crystal  symmetry  method  bulk modulus B_0 [GPa]
Mg3Te2Se  Cc  DFT (r2SCAN)  41